Computed values

compound; symmetry; functional; result
thorium nitride iodide; P4/nmm; r2SCAN+rVV10; energy offset between the first and second valence bands 0.00 eV
Y8BSe3S4; R-3m; DFT (r2SCAN); "interband ε2 at 0.5 eV 48; interband ε2 at 0.75 eV 21; interband ε2 at 1 eV 14; interband ε2 at 1.25 eV 8.5; interband ε2 at 1.5 eV 7.0; interband ε2 at 2 eV 4.9"
scandium chromite; P2_13; r2SCAN+U; average spin moment per Cr atom including induced moments 3 μB
TaPd6Al; P4/mmm; DFT (r2SCAN); "C11 296 GPa; C12 158 GPa; C13 157 GPa; C33 285 GPa; C44 113 GPa; C66 118 GPa"
Y6ZnIn; I4/mmm; DFT (r2SCAN); "plasma energy 2.60 eV; rms band velocity at the Fermi level 4.05 ×10⁵ m/s; product of resistivity and mean free path 31.9 ×10⁻¹⁶ Ω m²; lowest plasma frequency ωp 0.90 eV; largest principal plasma frequency 3.12 eV; ρ × λ (best axis) 22.6 ×10⁻¹⁶ Ω m²"
Ti2FeIr2CuAl2; P-4m2; DFT (r2SCAN); "density of states at the Fermi level with spin-orbit coupling 0.48 per eV per atom; cohesive energy Ec including the spin-orbit interaction 5.47 eV atom⁻¹"
CoPdSb; P4/nmm; DFT (r2SCAN); "hyperbolic spectral bandwidth Δ(ħω) 0.00 eV; mean imaginary dielectric constant ε₂ due to interband transitions at wavelengths of 800 to 2500 nm 36"
MoPd4Pt3; Pmmn; DFT (r2SCAN); volume per atom 15.0 A^3/atom
BaEr2CoO5; Pnma; r2SCAN+U; spacing between the uppermost valence band and the next one of like spin 0.00 eV
TiV3O8; Cc; r2SCAN+U shifted to the HSE06 gap; "refractive index in the long-wavelength limit 2.35; high-frequency dielectric constant ε∞ 5.54; index of refraction at 589 nm 2.61; double refraction at long wavelengths 0.133; birefringence (λ = 589 nm) 0.163; photon energy at which the direct absorption coefficient reaches 1 μm⁻¹ 2.31 eV"
Pb3Cd2O8; C2/m; DFT (r2SCAN); energy offset between the first and second valence bands 0.19 eV
Y3ZrAl8; P3m1; DFT (r2SCAN); "unscreened free-electron (Drude) plasma energy 3.08 eV; lowest of the three principal unscreened plasma energies 2.70 eV; first (lowest) plasmon energy 14.81 eV; percentage of solar radiation absorbed by an opaque slab 42 %; daylight transmission at 10 nm thickness 18 %; hyperbolic spectral bandwidth Δ(ħω) 0.00 eV"